| Formula | System | Functional | Remark | Result |
|---|---|---|---|---|
| short-circuited capacitor of (001)-oriented monoclinic Hf0.5Zr0.5O2 (space group P21/c) with (110)-oriented iridium electrodes | 8 cation planes thick, ordered alloy, clamped to the polar phase's lattice, twofold axis a along the polar phase's long axis, fcc Ir strained to fit the film, abrupt single-domain model, planes counted from an interface, mean of both sides | r2SCAN+rVV10 | not checked against measurements | mean cation Bader charge in cation plane 1 2.53 e; mean cation Bader charge in cation plane 2 2.66 e; mean cation Bader charge in cation plane 3 2.66 e; mean cation Bader charge in cation plane 4 2.66 e |
| shorted FeCAP made of (111)-oriented Pca21 HfO2 and Ru(0001) electrodes | 10 cation planes thick, hcp Ru strained to fit the film, abrupt single-domain model, polarization counted from cubic fluorite, planes counted from the interface that the polarization points away from | r2SCAN+rVV10 | not checked against measurements | mean cation Bader charge in cation plane 1 2.57 e; mean cation Bader charge in cation plane 2 2.66 e; mean cation Bader charge in cation plane 3 2.66 e; mean cation Bader charge in cation plane 4 2.66 e; mean cation Bader charge in cation plane 5 2.66 e; mean cation Bader charge in cation plane 6 2.66 e |